| formula | symmetry | case | functional | lowest optical-branch frequency at the BZ center (negative for an imaginary mode) [cm-1] |
|---|---|---|---|---|
| TaMn$_{4}$Ru | F$\bar{4}$3m | biaxially strained by -2% in the (111) plane | DFT (r2SCAN) | 114.8 |